{"formula": "(001)-oriented tetragonal CsIr2As2 surface", "sg": "I4/mmm", "xc": "r2SCAN+rVV10", "surface energy [J/m²]": 0.48}